Calculated properties

| Formula | Case | Functional | Remark | Result |
|---|---|---|---|---|
| polar orthorhombic HfO₂ (space group 29) with cation-site Y at 12.5% and compensating O vacancies on 3.12% of the O sublattice | (001) film at +2% biaxial strain, one quasi-random Hf28Y4O62 cell, single domain, axis 1 the long one and 3 along the polarization as counted from fluorite | r2SCAN+rVV10 | not checked against measurements | C44 77 GPa; C55 53 GPa; C66 93 GPa |
| aqueous oxalic acid attack breaking the Ga-O bond of Ga(OH)₂(H₂O)-OGa(OH)₂(H₂O) (Ga₂O₃ cluster model) | 3 further explicit waters, etchant at 1 mol/L, a path on which the metal first binds the new group | r2SCAN-D4/SMD//B3LYP-D4 | this method missed its lab check; no saddle was found, so a constrained structure stands in for it; includes the metal's uptake of water; the metal may hold too few waters; forms with a further bridge, which can be much lower, were left out | free energy of the second transition state (formation of the Ga–O bond) relative to the isolated reactants at 25 °C -43.8 kJ mol⁻¹ |